Calculated properties

Task: estimate the DFT (r2SCAN) result for the P_As defect in K3BAs2 (C2/c, No. 15) (1-in-8 replacement).
Answer: energy of substitution -0.12 eV